crystal; symmetry; method; remark; smallest vertical quasi-particle gap at the G₀W₀ level with an r²SCAN reference [eV]; E_g,dir − E_g (G0W0 on r2SCAN) [eV]
monoclinic NaDyO2; No. 15; G₀W₀@r2SCAN; 4f levels left out; 6.66; 0.00